gas-phase dissociation SeMe(OtBu)⁻ → SeMe + OtBu⁻ by ωB97M-V//ωB97X-D3(BJ) (remark: not checked against measurements) → dissociation energy at 0 K 0.84 eV
single adsorbed silver atom on (111)-oriented iridium strained 3% in biaxial tension by RPBE (remark: not checked against measurements) → ΔE_hop, easy direction 0.097 eV